First-principles data

Formula; Case; Theory; Remark; Fermi contact hyperfine parameter a of ¹¹⁵In [MHz]; ¹¹⁵In anisotropic HF coupling A_aniso (A∥ = A_iso + 2A_aniso) [MHz]
bixbyite In2O3; nitrogen–vacancy defect pair (NO–VIn), charge +1, spin 1/2, on the In site with 6 O at a mean 2.19 Å, about C1 symmetry, nucleus: In with 6 O at 2.11 to 2.39 Å, 3.55 Å from the atom with the most spin; HSE06; "this charge is never the stable one; the isotropic part lacks core polarization"; 14.7; 1.47